Simulation summary

LDA + Landauer transport gives Ni-site Mn in the Σ5 (210)/[001] symmetric tilt GB of NiAl with the CsCl structure (2.73 solute atoms per nm²) (remark: the same calculation in r2SCAN missed its lab check on pure metals' clean boundaries; what a magnetic solute adds depends strongly on the functional; may not be converged) a spin-up channel area-specific resistance of 1.47 fΩ m² and a specific resistance, ↓ spin channel only of 2.91 fΩ m².